Computed values

1. Ti$_{3}$In [I4/mmm, no. 139], -1% [001] uniaxial strain: DFT-PBEsol volume 17.4 Å³/atom